First-principles data

Within r²SCAN, Ti2Te3 [P-31c] is found to have a density of states within about 0.4 eV of the Fermi level of 0.651 states/eV per atom.

hexagonal HfNi₆Ge₃Si₃ [P6̄m2, #187] was studied in GGA-PBEsol, where its density of states within about 0.4 eV of the Fermi level equals 0.555 states/eV per atom.

In2SbBi [P4mm] (+2.25% biaxial strain in the (001) plane, other dimensions held) was studied in r²SCAN (remark: doubtful), where its density of states within about 0.4 eV of the Fermi level equals 0.294 states/eV per atom.

orthorhombic MnFe₂Pd₄Ni₅ [Pmm2, #25] (-2% (001) biaxial strain) was studied in GGA-PBE, where its density of states within about 0.4 eV of the Fermi level equals 0.764 states/eV per atom, its spin polarisation near the Fermi level equals -45.18 % and its largest spin moment on one atom equals 3.584 μB.